According to GGA-PBE, Ga1 Li1 Mg1 (space group P6̄2m) (wavelength: 250, thickness: 10) has a chroma C* of 2, a share of sunlight that a flat surface absorbs of 28 %, a share of daylight that a film 10 nm thick passes of 12 % and a width of the hyperbolic range of photon energy of 0.00 eV.

According to a learned potential, which relaxed it where DFT didn't, Ag1 Mg1 O2 (space group P6₃/mmc) has a volume, as a learned potential alone relaxes it of 12.16 Å³ per atom, a formation energy, as a learned potential alone relaxes it of -1.309 eV per atom and an energy above rivals, as a learned potential alone relaxes it of 288 meV per atom.

At the r2SCAN+rVV10 level, Hf1 La3 Sb5 (space group P6₃/mcm) shows a volume of 28 Å³ per atom.

According to DFT-LDA, H1 Te2 Y2 (space group P6̄m2) has a density of 6.57 g/cm³ and a states at Fermi level of 0.49 per eV per atom.

At the HSE06+D3 level, B1 Ba1 Cd1 O3 (space group R3̄m) shows a volume of 18 Å³ per atom.

According to r2SCAN+rVV10, Cl10 Pt1 Sc6 (space group P1̄) has an energy of formation of -2.2 eV per atom.

According to r2SCAN+rVV10, F1 O7 Ta3 (space group Cmmm) has a volume of 12 Å³ per atom.

According to r2SCAN+rVV10, CsCu2Br3 (space group Cmcm) has a density of 4.95 g/cm³ and a cohesive energy of 3.18 eV/atom.

According to r2SCAN+rVV10, BaTiS3 (space group P63mc) has a hole mass in the heaviest direction of 1.20 mₑ, a holes' distance to the next band at their edge of 0.28 eV, an electrons' least distance to the next band, among the states near their edge of 1.13 eV and a least vertical distance from the holes' band to the next, near its edge of 0.19 eV.

At the r²SCAN level, CsAgHg3O4 (space group P-42m) shows a net moment of 0.0 μB per atom.

According to r²SCAN, Bi2 K1 O6 Sr1 (space group I4̄2m) has a width of the clear window above the lowest plasmon of 0.38 eV, a width of the hyperbolic range of photon energy of 0.05 eV, a chroma C* of 7, a lightness L* of 44, a redness a* of -5 and a yellowness b* of -4.

According to r²SCAN, Fe1 Li4 Sb2 (space group P4/nmm) has an energy of formation of -0.5 eV per atom.

According to r²SCAN, Ba2 Mg2 S3 Se1 (space group Cm) has an electronic permittivity of 4.56.

At the PBEsol, from the optical spectrum level, IrAl2Ge3 (space group I4cm) (wavelength: 300, thickness: 10) shows a plasma energy of the free electrons of 3.85 eV.

According to GGA-PBEsol, Al1 Pd1 Zr6 (space group Pm3̄) has a logarithmic mean energy of the phonons that couple of 13.5 meV, a London penetration depth without defects of 74 nm, a coherence length without defects of 48 nm, a spread of the superconducting gap over the Fermi surface of 30 % and a product of λ and the phonons' mean square energy of 179 meV².

According to HSE, Rb4ZnO3 (space group P-1) has a computed least direct gap of 3.05 eV.

At the r2SCAN+rVV10 level, 1T-Nb₂CS₂ (space group P3̄m1) shows a density of 5.41 g/cm³, an energy above competing phases of 38 meV/atom, a cohesive energy of 6.51 eV/atom and a states at Fermi level of 0.30 per eV per atom.

According to r2SCAN, of the electrons alone, at long wavelengths, tetragonal TlSe (space group I4/mcm) has a birefringence of 0.317 and a refractive index of 3.280.

According to HSE, B3 O6 Sb1 (space group C2) has a volume of 11 Å³ per atom.

According to r2SCAN+rVV10, from the Fermi surface, 211 MAX phase Lu₂SnC has a mean plasma frequency of 4.70 eV.

According to a fit to the RPA's screening (on r2SCAN's bands), rhombohedral SrUO₄ has an inverse range of the screening of 1.42 Å⁻¹.

According to r²SCAN, Ge2 Ni2 Sr1 (space group I4/mmm) has a share of sunlight that a flat surface absorbs of 45 %, a plasmonic quality −ε1/ε2 at 633 nm of 0.00, a reflectance at 633 nm of 37 %, a transmittance of daylight through a film 10 nm thick of 36 %, a contrast of the reflectance between polarisations at 633 nm of 10 points and a mean ε2 of the transitions between bands from 800 to 2500 nm of 14.7.

According to the Bethe-Salpeter equation (on r2SCAN's bands, from G0W0's gap), As4 B2 O25 Si8 (space group R3) (gap: G0W0) has a computed photon energy of the first bright exciton (counted from G0W0's gap) of 5.33 eV.

At the r²SCAN level, Mg1 P4 Rh6 (space group P6̄m2) (wavelength: 633, thickness: 10) shows a reflectance at 633 nm of 49 %, a plasmonic quality −ε1/ε2 at 633 nm of 0.00, a lightness L* of 73, a redness a* of 3, a yellowness b* of -1 and a chroma C* of 3.

According to HSE, F2 H1 K1 Mg1 (space group P3̄m1) has a computed least direct gap of 6.42 eV.

At the r2SCANh level, Ag1 As1 Mo1 O6 (space group Pca2₁) shows a computed band gap of 2.7 eV.

According to r²SCAN, Ag1 I3 (space group P6̄m2) has an energy of formation of -0.1 eV per atom.

According to r²SCAN, VH (space group I-4m2) has a highest vibration at Γ, without the longitudinal shift of 1430 cm⁻¹, a lowest optical vibration of 1038 cm⁻¹ and a frequency of H in step with its own copies of 1300 cm⁻¹.

According to r²SCAN, La1 Pd2 Si6 Th1 (space group P4mm) has a net moment of 0.0 μB per atom.

According to phonons alone in PBEsol, at 300 K, As1 Sb1 Th2 (space group R3̄m) has a mean free path of electrons at 300 K of 9.0 nm.

According to r²SCAN, Cu1 In6 (space group P4/mmm) has a volume of 24 Å³ per atom.

According to r2SCAN+rVV10, F6 Ga1 Rb1 Si1 (space group F4̄3m) has a net moment of 0.0 μB per atom.